First-principles data

demicheleite-(Br) (BiSBr) (space group Pnma), +1.2% uniaxial strain along [010] / r2SCAN+D3(BJ) / effective mass of electrons: 0.43 m_e
Al3AsP2 (space group P3m1) / r2SCAN+D3(BJ)-ATM / effective mass of electrons: 0.32 m_e
CdMgS3Zn (space group P3m1) / DFT-PBE / effective mass of electrons: 0.19 m_e
AlCl2CrO2 (space group Pmm2), under uniaxial strain of +3% in the [010] direction, other dimensions fixed / LDA+U (remark: doubtful) / effective mass of electrons: 1.17 m_e
zinc-blende GaAs (space group F-43m) / DFT (LDA) / effective mass of electrons: 0.03 m_e [experiment: electron mass 0.067 m_e (cubic, 300 K)]
Li3PS2Se2 (space group Fmm2), uniaxial strain ε = -4.5% along [001] / DFT-PBEsol / effective mass of electrons: 0.60 m_e
Ba2YNbO6 (barium yttrium niobate) (space group Fm-3m), +2% biaxial strain parallel to (111) / rev-vdW-DF2 (remark: doubtful: the result may have an error that comes from the set-up or the analysis) / effective mass of electrons: 0.64 m_e
ordered Rb0.5K0.5H2N (space group Pm), under uniaxial strain of +1.5% in the [100] direction, other dimensions fixed / DFT-PBEsol / effective mass of electrons: 0.41 m_e